According to HSE06 + spin-orbit coupling, positive charge carriers (holes) in orthorhombic GeAsS [Pnna] has a Seebeck coefficient S at T = 300 K and doping concentration 1e+18 cm⁻³ of 576 μV/K, a Seebeck coefficient S at T = 300 K and doping concentration 1e+19 cm⁻³ of 382 μV/K, a Seebeck coefficient S at T = 300 K and doping concentration 1e+20 cm⁻³ of 215 μV/K and a Seebeck coefficient S at T = 300 K and doping concentration 1e+21 cm⁻³ of 101 μV/K. According to r2SCAN+U, orthorhombic InFeMgO$_{4}$ [Imma] has a maximum phonon wavenumber of 685 cm^-1, a centroid of the phonon DOS of 359 cm^-1, a Θ$_{D}$ from the first moment of the phonon DOS of 688 K, a largest gap in the phonon spectrum of 0 cm^-1, a ZPVE of 66.7 meV atom⁻¹ and a constant-volume specific heat (Cv, 298 K) of 0.518 J/(g K). According to r2SCAN, tetragonal Hf$_{2}$Ge [I4/mcm] has a ∂P$_{a}$/∂T at constant strain at 300 K of 2.9 MPa/K, a temperature derivative of thermal pressure in the b direction at 300 K of 2.9 MPa/K and a c-axis thermal pressure coefficient at 300 K of 3.8 MPa/K. At the r2SCAN+rVV10 level, triclinic SnCsS$_{3}$ [P$\bar{1}$] shows an E$_{form}$ of -0.88 eV/atom. According to r2SCAN, monoclinic Ta$_{2}$CaO$_{6}$ [C2/m] (at 300 K) has a median mean free path of heat carriers of 32 nm, a v$_{median}$ of heat-carrying phonons of 2.6 km/s and a median relaxation time of heat-carrying phonons of 12 ps. At the r2SCAN + spin-orbit coupling level, skutterudite CoAs$_{3}$ (remark: The undoped crystal's own electrons and holes change the coefficient by 10 μV/K or more up to 10¹⁹ per cm³ at 600 K and up to 10¹⁹ at 900 K, and the second set's often at heavier doping and lower temperature too. Those values hang on the gap, and on giving electrons and holes the same relaxation time. r2SCAN usually makes a gap too narrow. HSE06 gives these bands a gap of 0.58 eV) shows a carrier concentration n = p in the undoped material at 300 K of 2.4e+17 per cm³, a carrier concentration n = p in the undoped material at 600 K of 4.4e+18 per cm³ and a carrier concentration n = p in the undoped material at 900 K of 1.6e+19 per cm³. According to r2SCAN+rVV10, CaMg2BiAs [P3m1] (at 300 K) has a lattice thermal conductivity of 3.6 W/(m K), an isotopically pure lattice thermal conductivity of 3.6 W/(m K), a lattice thermal conductivity κ$_{L}$ for 100 nm grains of 2.2 W/(m K), a phonon thermal diffusivity D$_{ph}$ of 2.4 mm²/s, a volumetric heat capacity at constant volume of 1.48 MJ/(m³ K) and an anharmonic linewidth/frequency (heat-capacity-weighted, %) of 1.6. According to r2SCAN, orthorhombic TaCu$_{3}$Te$_{2}$S$_{2}$ [Cmm2] (at 600 K) has a third- to second-order force ratio F$_{3}$/F$_{2}$ in percent at classical thermal displacements of 27, a 4ph percentage of the scattering rate of heat-carrying modes of 18 and a coherences' conductivity κ$_{C}$ as a percentage of total lattice thermal conductivity of 3. At the r2SCAN+U level, ZnNi4O5 [C2/m] (at 600 K) shows an upper cut-off frequency enclosing 50% of the integrated spectral thermal conductivity κ(ω) for 100 nm grains of 111 cm^-1 and an upper cut-off frequency enclosing 90% of the integrated spectral thermal conductivity κ(ω) for 100 nm grains of 280 cm^-1. At the r2SCAN+U level, double perovskite In$_{2}$MnNiO$_{6}$ shows a maximum phonon wavenumber of 672 cm^-1, a highest LO phonon frequency at Γ of 670 cm^-1, a centroid of the phonon DOS of 355 cm^-1, a Θ$_{D}$ from the first moment of the phonon DOS of 680 K, a largest gap in the phonon spectrum of 0 cm^-1 and a ZPVE of 66.0 meV atom⁻¹. At the r2SCAN+rVV10 and r2SCAN level, SiAsTe3 [R-3] shows a frequency of the most intense Raman mode of 114 cm^-1, an area fraction of the most intense Raman line in per cent of 37, an absolute Raman scattering efficiency of the strongest line of 54000 ×10⁻⁹ per cm per sr, a Raman scattering efficiency dS/dΩ summed over all modes of 150000 ×10⁻⁹ per cm per sr and an average electronic contribution to the dielectric constant of 18.08. According to r2SCAN + spin-orbit coupling, holes in SrMgCr2O8 [P-3m1] has a Seebeck coefficient S at T = 600 K and doping concentration 1e+18 cm⁻³ of 711 μV/K, a Seebeck coefficient S at T = 600 K and doping concentration 1e+19 cm⁻³ of 513 μV/K, a Seebeck coefficient S at T = 600 K and doping concentration 1e+20 cm⁻³ of 315 μV/K and a Seebeck coefficient S at T = 600 K and doping concentration 1e+21 cm⁻³ of 133 μV/K.